Calculated properties

At the HSE06 hybrid DFT level, Au on Hf's site in monoclinic HfO2 [P21/c] (net spin 1 μB at charge -4 and 0 μB at charge -5) (remark: it has rearranged away from the named sites; one charge is never the lowest (negative U); an unsure charge correction; such energies were too low in their lab check) shows a Franck-Condon photoionization energy for electron release from charge -5 of 2.67 eV.